Computed values

NbTaNa₂O₆ (Amm2), +1.6% axial strain in the [010] direction / MACE-MPA-0 (machine-learned potential) / energy relative to the unstrained cell 1.795 meV/atom / uniaxial stress, positive in tension 2.752 GPa
weberite-type TaY₃O₇ (C222₁) / r2SCAN+rVV10 (remark: doubtful: it includes the strain energy of another functional's geometry) / energy of formation -3.8 eV per atom